Computed values

Crystal; Space group; System; Theory; Remark; DOS near EF (about ±0.4 eV) [states/eV per atom]
SrCaY₂Au₄Zn₄; C2/m, No. 12; (001)-plane biaxial strain: -1.2%; DFT (r2SCAN); doubtful: the average over energy may be far from the value at the Fermi level itself, and can even change the other way; 0.578